Calculated properties

TiN (No. 225), Rh diffusion by exchange with a vacancy, on Ti's site, paired with a vacancy of Ti, rich limits set by the pure elements or spontaneous vacancies, ignoring other compounds
functional: RPBE on r²SCAN geometries
remark: the same calculation in r2SCAN missed its lab check; diffusion in real samples may be far faster
activation energy of diffusion with equilibrium vacancies (Ti-rich): 4.02 eV
activation energy of diffusion with equilibrium vacancies (N-rich): 2.26 eV

amorphous In-Ga mixed oxide with a molar In-to-Ga ratio of 1:2, O atom (neighbours Ga at 1.80 Å (which has 4 O), Ga at 1.88 Å (4 O), In at 2.13 Å (5 O); 1.42 Å from the defect) at an O vacancy (charge +2; the missing O was bonded to 1 In and 2 Ga; nearest metals Ga at 1.7 Å, Ga at 1.9 Å, In at 2.2 Å, In at 3.2 Å and Ga at 3.5 Å), 1 eV broadening, energy scale calibrated to ZnO's measured peak
functional: r²SCAN with half a core hole
remark: such values missed their lab check; a learned potential made the glass
onset of the O K-edge absorption (where the cross-section reaches 0.25 Mb): 532.37 eV
centroid of the O K-edge absorption (over 528 to 548 eV): 539.19 eV
peak energy of the O K-edge absorption (1st of 2 peaks): 534.7 eV
peak energy of the O K-edge absorption (2nd of 2 peaks): 539.6 eV

RuSi (No. 221), under a constant hydrostatic pressure of 4 GPa, in shear on (110) along [001], other stresses relaxed, stress and strain counted from the hydrostatic state
functional: r²SCAN
remark: past the first instability in r2SCAN
distance between the Ru-Si neighbours that the load stretches most (at 14% shear strain): 2.723 Å
distance between the Ru-Si neighbours that the load stretches most (at 17.5% shear strain): 2.790 Å
distance between the Ru-Si neighbours that the load stretches most (at 21% shear strain): 2.861 Å
distance between the Ru-Si neighbours that the load stretches most (at 24.5% shear strain): 2.933 Å
distance between the Ru-Si neighbours that the load stretches most (at 28% shear strain): 3.006 Å
distance between the Ru-Si neighbours that the load stretches most (at 31.5% shear strain): 3.078 Å

θ-Al2O3, Hf–H defect pair (Hf_Al–H_i), charge -1, spin 1/2, on the Al site with 6 O at a mean 1.93 Å, about Cs symmetry, nucleus: O with 3 Al at 1.77 to 1.82 Å, 3.48 Å from the atom with the most spin
functional: r²SCAN on HSE06 geometries
remark: in a test radical the isotropic part was over 25% off the all-electron value
isotropic ¹⁷O hyperfine coupling a: -71.9 MHz
axial ¹⁷O hyperfine coupling b (A∥ = a + 2b): -8.42 MHz

a-Al2O3 on a-InGaZn4O7, Al atom (bonded to 4 O at 1.70 to 1.80 Å; 2.7 Å from the defect's centre; 1.4 Å into the amorphous InGaZn4O7 from the interface) at an O vacancy with added N (charge +2; spin moment 1 μB; 0.6 Å into the amorphous InGaZn4O7 from the interface) in a stack
functional: PBEsol ΔSCF on HSE06 geometries
remark: atoms' shifts narrowly missed their lab check; one small model of the interface; the mean of any spin-split line; includes a wider rearrangement of the stack; the frozen core made Al's shifts 12% off in test molecules
core-level Al 2p binding-energy shift (relative to the same atom without the defect): 0.42 eV

reaction of adsorbed Si2H6 with adsorbed F to form adsorbed SiH3SiH2 and HF on the Si-terminated (210) surface of HfSi (lattice constants b < c < a)
functional: harmonic transition-state theory on optB88-vdW//rev-vdW-DF2
remark: the same calculation in rev-vdW-DF2 missed its lab check on barriers; an adsorbate has partly split; only an estimate, as no saddle converged
log10 of the forward rate constant in s⁻¹ (200 °C, per site at unit coverages): -4.5
log10 of the forward rate constant in s⁻¹ (300 °C, per site at unit coverages): -1.5
log10 of the forward rate constant in s⁻¹ (400 °C, per site at unit coverages): 0.7
log10 of the backward rate constant in s⁻¹ (300 °C, per site at unit coverages): 9.8

MgO, F–Sc defect pair (F_O–Sc_Mg), charge 0, spin 1, about Cs symmetry, nucleus: Mg with 5 O at 2.03 to 2.14 Å, 2.93 Å from the atom with the most spin, mean of 2 alike
functional: DD-PBE0 on HSE06 geometries
remark: the ground state is unsure; the isotropic part lacks core polarization
isotropic ²⁵Mg hyperfine coupling a: -34.4 MHz
axial ²⁵Mg hyperfine coupling b (A∥ = a + 2b): -1.58 MHz

hexagonal La2O3(0001), originally bare, with an adsorbed HBr density of 1.7 nm⁻², 1.20 nm² cell
functional: r²SCAN+rVV10
mean Bader charge (added Br bonded to 3 La): -0.75 e
mean Br-La bond length (added Br bonded to 3 La): 3.199 Å

1.4×10²¹ cm⁻³ Zn-doped GaAlAs2 (P-4m2 host, Al-site dopant fraction 12.5%), ordered alloy, periodic array of neutral dopants, at the undoped r2SCAN lattice, no spin-orbit coupling
functional: TASK on r²SCAN geometries
remark: not checked against measurements
dopant scattering potential for holes (rms matrix element times cell volume, between states 0.78 Å⁻¹ apart and 0.23 eV from the band edge): 86 eV Å³

4H-SiC, pair made of a substitutional S impurity at the C site and a substitutional vanadium impurity at the Si site, 4H polytype, charge +1, spin 1, on the quasi-cubic site of C and the quasi-cubic site of Si, about C3v symmetry, nucleus: V with 4 C at 1.98 to 2.48 Å and 1 S at 2.31 Å, part of the defect and with the most spin
functional: r²SCAN on HSE06 geometries
net spin on the atom (in its Voronoi cell): 1.706 electrons

Co/Ti(0001) (single adatom, B step, triangular microfacet)
functional: r²SCAN+rVV10
remark: this method missed its lab check on barriers
hopping barrier along the step's foot: 0.192 eV
barrier for descending the step by a hop, from its upper edge: 1.219 eV
barrier for descending the step by exchange, from its upper edge: 0.198 eV

Ti_i in amorphous TiB2, relaxed from the largest voids, mean over sites
functional: r²SCAN
remark: not checked against measurements; a learned potential made the glass; the glass settled further at some sites
solution energy (against bulk Ti): -1.57 eV

amorphous Ga-Zn mixed oxide with a molar Ga-to-Zn ratio of 1:1, metal with a share of the trapped electrons at an O vacancy (charge 0)
functional: r²SCAN ΔSCF
remark: not checked against measurements; a learned potential made the glass; some sites include a lasting rearrangement of the glass
core-level Ga 2p binding-energy shift (relative to its element's mean in the defect-free film, mean over 38 sites where that is Ga): -0.31 eV
core-level Ga 2p binding-energy shift (relative to its element's mean in the defect-free film, lowest of 38 sites where that is Ga): -0.98 eV
core-level Ga 2p binding-energy shift (relative to its element's mean in the defect-free film, highest of 38 sites where that is Ga): 0.14 eV
scatter (1σ) of the core-level Ga 2p binding-energy shift (over 38 sites where that is Ga): 0.25 eV
core-level Zn 2p binding-energy shift (relative to its element's mean in the defect-free film, mean over 21 sites where that is Zn): 0.16 eV
core-level Zn 2p binding-energy shift (relative to its element's mean in the defect-free film, lowest of 21 sites where that is Zn): -0.37 eV

Li-Si codoped zincblende AlN with 12.5% and 25% of the cations replaced, respectively, stress-free, one quasi-random Al30Si12Li6N48 cell
functional: r²SCAN
remark: not checked against measurements
lattice constant a: 4.329 Å

reaction Ir(CH2CHCHCH2)(Cp)* → Ir(cyclo[CCHCHCHCH])(CH2CHCHCH2)* + H* on Ir(111) precovered with 5.6 CO per nm², 1.61 nm² cell
functional: harmonic transition-state theory on rev-vdW-DF2
remark: this method missed its lab check on clean surfaces' barriers; the barrier may be too low, as DFT didn't follow the whole path; any barrier to entering the layer is left out; may be too fast, as any rise to the separated fragments isn't counted
log10 of the reaction probability per collision from the gas (300 °C, if the layer doesn't block it): 0.0

tetragonal SrTiO3, substitutional Re impurity at the Ti site, net spin 1 μB at charge +2 and 2 μB at charge +1
functional: HISS
remark: depends on the cell's size; may include a distortion of the host itself; such values missed their lab check
vertical emission energy if radiative (electron capture at charge +2): 0.40 eV
vertical photoionization energy (electron release from charge +1): 2.52 eV
vertical emission energy if radiative (hole capture at charge +1): 1.54 eV
vertical photoionization energy (hole release from charge +2): 3.65 eV

Cl/β-Si3N4(0001) (reconstructed, no other adsorbates, Cl coverage 12.0 nm⁻²), reaction Cl(g) → Cl(surface), 1.50 nm² cell
functional: rev-vdW-DF2//r²SCAN+rVV10
remark: not checked against measurements; a rebuilt layer, which a real surface needn't reach; its edge-sharing tetrahedra may be unusually reactive
mean reaction energy (from zero up to this coverage): -2.84 eV

a shorted capacitor of polar (Pca21) Hf0.5Zr0.5O2 (001) between W(110) electrodes, 8 cation planes thick, ordered alloy, bcc W strained to fit the film, abrupt single-domain model, polarization counted from cubic fluorite, with Nb in place of the metal of the electrode's first plane at its top interface, polarized away from the top interface, planes counted from the interface that the polarization points away from
functional: r²SCAN+rVV10
remark: not checked against measurements
density of states at the Fermi level in cation plane 1: 0.15 per eV per cation
density of states at the Fermi level in cation plane 2: 0.0074 per eV per cation
density of states at the Fermi level in cation plane 3: 0.00060 per eV per cation
density of states at the Fermi level in cation plane 4: 5.5e-05 per eV per cation
density of states at the Fermi level in cation plane 5: 5.2e-05 per eV per cation
density of states at the Fermi level in cation plane 6: 0.00061 per eV per cation

F⁻ attack on a Si(OH)3-Ge(SiH3)3 cluster representing SiGe with Si–Ge bond rupture in aqueous medium, 3 further explicit waters, etchant at 1 mol/L, associative path
functional: PBE0-D3(BJ)/SMD//B3LYP-D4
remark: this method missed its lab check
Gibbs energy of the reactant complex relative to the separated reactants (25 °C): 10.7 kJ/mol
Gibbs energy of the first transition state relative to the separated reactants (Si-F forms, 25 °C): 43.3 kJ/mol
Gibbs energy of the first intermediate relative to the separated reactants (adduct, 25 °C): 25.5 kJ/mol
Gibbs energy of the second transition state relative to the separated reactants (Si-Ge breaks, 25 °C): 23.7 kJ/mol
Gibbs energy of the second intermediate relative to the separated reactants (with the bond broken and a new group on the center, 25 °C): -23.1 kJ/mol
Gibbs energy of the third transition state relative to the separated reactants (H transfer, 25 °C): 3.1 kJ/mol

thermal ALD of Mo5Si3 on Si-terminated Mo5Si3(110) from Mo(CO)6, then Si2Cl6, then H2, doses: 10 Pa for 2 s then 100 Pa for 10 s then 100 Pa for 10 s, with 5 s purges
functional: a mean-field microkinetic model on rev-vdW-DF2 (worse than guessing on published processes)
remark: this model missed its lab check; growth from the precursor alone may be false; the model has no sink for the precursor's carbon, so any that stays limits growth; no growth of Mo5Si3, with solid MoC favoured; that may be false, as this functional puts deposition too far uphill
net Mo growth per cycle (100 °C): 0.00 atoms/nm²
net Si growth per cycle (100 °C): 0.00 atoms/nm²
net Mo growth per cycle (200 °C): 0.00 atoms/nm²
net Si growth per cycle (200 °C): 0.00 atoms/nm²

CuAl2 (No. 140), freestanding 0.75-nm-thick (101)-oriented thin film, 12 atomic layers, both faces Al-terminated and cut 0.34 Å above the next Cu layer, with 4.3 O atoms/nm² adsorbed in an ordered layer on the top face
functional: PBEsol on rescaled r²SCAN geometries
density of states at the Fermi level (per atom of the conductor): 0.259 states/(eV atom)

cleavage of SiH3Cl* into SiH2Cl* and H* on the (111) face of Ni/Si-terminated NiSi predosed with 1.9 Me-amd per square nanometre, 1.54 nm² cell, Me-amd: N,N'-dimethylacetamidinate
functional: harmonic transition-state theory on optB88-vdW//rev-vdW-DF2
remark: the same calculation in rev-vdW-DF2 missed its lab check on clean surfaces' barriers; the layer rearranges into a higher form than its reference, and a lower one may exist; the search may have missed a lower arrangement of the layer; the barrier may be too low, as DFT didn't follow the whole path; getting through the layer probably has a higher barrier
log10 of the backward rate constant in s⁻¹ (300 °C, per site at unit coverages): 1.8
log10 of the reaction probability per collision from the gas (300 °C, if the layer doesn't block it): -0.6

gaseous SiHCl2I, name: dichloroiodosilane
functional: G0W0@ωB97X-D3(BJ)//ωB97X-D3(BJ)
binding energy of occupied level 1 (counted from the highest, with levels of like energy grouped): 10.4 eV
binding energy of occupied level 2 (counted from the highest, with levels of like energy grouped): 11.7 eV
binding energy of occupied level 3 (counted from the highest, with levels of like energy grouped): 12.3 eV
binding energy of occupied level 4 (counted from the highest, with levels of like energy grouped): 12.7 eV
binding energy of occupied level 5 (counted from the highest, with levels of like energy grouped): 13.9 eV
binding energy of occupied level 6 (counted from the highest, with levels of like energy grouped): 14.7 eV

CuAu-I ordered In0.5Ga0.5As (No. 115), Sn–vacancy defect pair (Sn_In–Va_In), an ordered alloy, in its lowest form at each charge
functional: r²SCAN
remark: not checked against measurements
lowest principal value of the elastic dipole (positive if it expands the crystal) (charge -2, Fermi level at the valence band top): -12.5 eV
middle principal value of the elastic dipole (positive if it expands the crystal) (charge -2, Fermi level at the valence band top): -12.4 eV
highest principal value of the elastic dipole (positive if it expands the crystal) (charge -2, Fermi level at the valence band top): -6.0 eV

Zn2SnO4 (P4122) with Cl on 1.56% of the O sites (7.7×10²⁰ cm⁻³), periodic array of neutral dopants, site beside 3 Zn and 1 Sn, at the undoped r2SCAN lattice, no spin-orbit coupling
functional: TASK on r²SCAN geometries
remark: not checked against measurements
Fermi level above the conduction band edge: 0.882 eV

vacancy-compensated Gd-doped Pca2₁ Hf0.5Zr0.5O2, Gd on 12.5% of cation sites and vacancies on 3.12% of O sites, clamped to the polar phase's (001) plane at 0% biaxial strain, in its own lowest orientation, one quasi-random Hf14Zr14Gd4O62 cell
functional: r²SCAN+rVV10
mean Bader charge of Gd: 2.21 e
mean Bader charge of Hf: 2.72 e
mean Bader charge of Zr: 2.68 e
mean Bader charge of O: -1.36 e

amorphous In-Zn mixed oxide with a molar In-to-Zn ratio of 1:3, Zn atom (bonded to 4 O; 2.97 Å from the defect) at an O vacancy holding one H (charge -1; as H on metal; the missing O was bonded to 3 In and 1 Zn; nearest metals In at 1.6 Å, In at 2.0 Å, Zn at 2.3 Å, In at 2.7 Å and In at 3.6 Å)
functional: HSE06 on r²SCAN geometries
remark: such values missed their lab check; a learned potential made the glass; it may ionize in a larger cell; metals trap two of the electrons, and in HSE06 such forms are almost never as stable as charge +1
quadrupole coupling C_Q of ⁶⁷Zn: 18.9 MHz

solid Ti(C6H6NO)2(OiPr)2 (C6H6NO has SMILES Cc1cccc([O-])n1), molecular crystal, space group P21/c, 8 formula units per primitive cell
functional: PBE0-D4//rev-vdW-DF2
remark: the same calculation in rev-vdW-DF2 missed its lab check on differences between like compounds
static sublimation energy (no vibrations): 124.8 kJ/mol
sublimation enthalpy at 298 K (estimated as the static energy minus 2RT): 119.8 kJ/mol
D4 dispersion part of the static sublimation energy: 127.9 kJ/mol

amorphous In-Ga-Zn-O (In:Ga:Zn = 1:1:4), O atom (neighbours Zn at 1.94 Å (which has 5 O), Zn at 2.02 Å (4 O), In at 2.08 Å (5 O), Zn at 2.19 Å (4 O); 2.21 Å from the defect) at an O vacancy with one H 4.2 Å away (charge -1; as H on metal; the missing O was bonded to 1 In and 3 Zn; the metals nearest to the vacant site are Ga at 1.5 Å, In at 1.8 Å, Zn at 2.5 Å, Zn at 2.6 Å and Zn at 3.3 Å)
functional: r²SCAN
remark: such values missed their lab check; a learned potential made the glass; metals trap two of the electrons, and in HSE06 such forms are almost never as stable as charge +1
quadrupole coupling C_Q of ¹⁷O: 3.63 MHz
field-gradient asymmetry η: 0.34

added hydrogen atom in amorphous W36Si14N50, in one cell, at the most stable site, with nearby atoms W 1.86, W 1.91, N 2.45 Å away
functional: r²SCAN
remark: a learned potential made the glass
vibrational frequency of H in the fixed host (lowest of three modes): 797 cm⁻¹
vibrational frequency of H in the fixed host (middle of three modes): 1201 cm⁻¹
vibrational frequency of H in the fixed host (highest of three modes): 1426 cm⁻¹

chlorine incorporated in place of oxygen in an amorphous In-Ga-O network (In-to-Ga ratio of 1 to 5), at an O site originally bonded to Ga at 1.87 Å, Ga at 1.91 Å, Ga at 1.92 Å
functional: DD-PBE0
remark: a learned potential made the glass; not checked against measurements; one site in one model; includes a lasting rearrangement of the glass
reaction energy of filling the O vacancy (negative if favourable) (from ½Cl2, charge 0 when empty and +1 when filled, Fermi level at the conduction band minimum): -1.29 eV
reaction energy of filling the O vacancy (negative if favourable) (from ½Cl2, charge +2 when empty and +1 when filled, Fermi level at the conduction band minimum): -1.93 eV

hydroxylated m-ZrO2(-111) slab with 4.5 bridge-bonded OH per nm² of surface, C atom (bonded to 3 H and Al; C-Al 1.99 Å) of intact adsorbed AlMe2(OiPr), coverage 0.75 per nm²
functional: PBEsol ΔSCF on r²SCAN+rVV10 geometries
remark: not checked against measurements; a bond of the surface opens
core-level C 1s binding-energy shift (relative to C bonded to 3 H and Al in gaseous AlMe2(OiPr)): -1.51 eV